With RPBE//rev-vdW-DF2, we obtain for the surface reaction SiH2(CH3)2_ads → SiH2CH3_ads + CH3_ads over Ni(111) (remark: not checked against measurements) a reaction energy with each species adsorbed separately of -0.71 eV. Calculations on the removal of one surface atom as NH3(g) on (10-10) face of β-Si3N4 (4.5 NH2 + 4.5 NH per nm²) after adsorption of 3.0 HCl per nm² (cell area 1.32 nm²) with HSE06//r²SCAN+rVV10 (remark: not checked against measurements; an upper bound) yield an energy of removal at the most favourable site found, using surface ligands where any are needed of 1.21 eV. With rev-vdW-DF2//r²SCAN+rVV10, we obtain for the reaction Sn(CH3COO)3* + F* + CH3COOH(g) → Sn(CH3COO)4* + HF(g) at a top Sn atom (originally bonded to 6 F) on SnF4(001) facet (cell area 1.65 nm²) (remark: not checked against measurements) a reaction energy of the ligand's uptake of -0.12 eV. Calculations on gaseous Ru(CO)4(PH3) (name: tetracarbonyl(phosphine)ruthenium) with binary-encounter-Bethe (BEB) theory on G0W0 levels//ωB97X-D3(BJ) (remark: not checked against measurements) yield a Maxwellian EII rate coefficient at kT_e = 2 eV of 9.5e-16 m³/s, a Maxwellian EII rate coefficient at kT_e = 3 eV of 5.8e-15 m³/s, a Maxwellian EII rate coefficient at kT_e = 5 eV of 3.2e-14 m³/s and a Maxwellian EII rate coefficient at kT_e = 10 eV of 1.5e-13 m³/s. Calculations on a Ga atom (bonded to 4 O; 3.60 Å from the defect) at interstitial H (charge -1; as a hydroxyl; nearest metals Ga at 2.3 Å, Ga at 2.3 Å, Zn at 3.0 Å, Ga at 3.0 Å and Ga at 3.1 Å) in amorphous gallium zinc oxide with an atomic Ga:Zn ratio of 5:1 with r²SCAN (remark: not checked against measurements; a learned potential made the glass; the structure isn't a minimum in HSE06; metals trap two of the electrons; without the cell's charged background, about 0.2 eV higher per unit of positive charge; with the core hole its sign may differ) yield an initial-state Ga 1s core-level binding energy shift relative to the Ga average in the defect-free film of -0.06 eV and a Ga 1s BE shift (initial state only, same atom, defective minus pristine) of -0.15 eV. Calculations on Rh(hfac)(CO)2 adsorbed on Rh(211) precovered with 4.5 Si per nm² (1.78 nm² cell, hfac: hexafluoroacetylacetonate) with rev-vdW-DF2 yield a largest Rh-C bond length inside the adsorbate of 1.94 Å, a largest C-O bond length inside the adsorbate of 1.44 Å, an intra-adsorbate Rh–O bond length of 2.27 Å, a largest C-C bond length inside the adsorbate of 1.54 Å and a largest C-F bond length inside the adsorbate of 1.36 Å. Calculations on the reaction Hf(C2H5)3* + F* → Hf vacancy + HfF(C2H5)3(g) at a top Hf atom (originally bonded to 6 F; already out on the surface, 6.3 Å from its lattice site) on fluorinated monoclinic HfO2(-111), with 18.3 F per nm² (in a rebuilt form of the surface, 1.31 nm² cell) with RPBE//r²SCAN+rVV10 (remark: not checked against measurements; the surface has many rebuilt forms, and lower ones may exist; the surface is metastable, as it has a lower form) yield an etch product desorption energy of 0.36 eV. With HSE06 on r²SCAN geometries, we obtain for an O atom (bonded to 1 In, 1 Ga and 2 Zn; 2.58 Å from the defect) at an O vacancy holding one H (charge -1; as H on metal; the missing O was bonded to 1 In, 1 Ga and 1 Zn; nearest metals Ga at 1.8 Å, Zn at 1.9 Å, Zn at 2.5 Å, In at 2.7 Å and Ga at 3.6 Å) in amorphous 2:1:2 indium-gallium-zinc oxide (remark: such values missed their lab check; a learned potential made the glass; it may ionize in a larger cell; metals trap two of the electrons, and in HSE06 such forms are almost never as stable as charge +1) a ¹⁷O quadrupolar coupling constant C_Q of -3.81 MHz. Calculations on the reaction Ru(tmm)(CO)3* → Ru(CO)3* + tmm* on Ru(10-15) precovered with 2.4 tmm per nm² (1.69 nm² cell, tmm: trimethylenemethane) with rev-vdW-DF2 (remark: this method missed its lab check on clean surfaces' barriers; a ligand is bound by another atom than usual; the barrier may be far too high, as the path may not begin at the reactant's lowest pose) yield an activation barrier relative to the adsorbed reactant of 0.64 eV. With PW6B95-D3(BJ)//ωB97X-D3(BJ), we obtain for gas-phase ligand exchange between Co(TMEDA)Cl2 and SiH2Cl2 to give CoH(TMEDA)Cl and SiHCl3 (tmeda: tetramethylethylenediamine) (remark: not checked against measurements) a ΔH_rxn at 298 K of 91.2 kJ mol⁻¹. With rev-vdW-DF2, we obtain for Al(CH3)3 adsorbed on the (110) face of molybdenum with an existing adlayer of 2.3 acac/nm² (1.75 nm² cell, acac: acetylacetonate) (remark: the layer has a lower arrangement that the search missed) a minimum adsorbate–surface Al–Mo distance of 2.77 Å, a minimum adsorbate–surface C–Mo distance of 2.38 Å, a minimum adsorbate–surface H–Mo distance of 2.11 Å and a largest Al-C bond length inside the adsorbate of 2.09 Å. With DD-r²SCAN, we obtain for Ir_In in zinc-blende InP (F-43m) (most stable configuration of each charge state) (remark: the spin is unsure) a lowest principal elastic dipole moment at charge 0 (positive sign: defect expands the lattice) of -10.5 eV, a P2 (q = 0), elastic dipole tensor eigenvalue with P1 ≤ P2 ≤ P3 (positive for expansion) of -5.5 eV and a maximum eigenvalue of the elastic dipole tensor Pij for q = 0 (positive = expansive) of -5.5 eV.